Calculated properties

Within HSE06, Si (space group C2/m) is found to have a computed Eg (direct) of 1.135 eV. Experiment gives Si (Fd-3m) a smallest direct gap of 3.48 eV.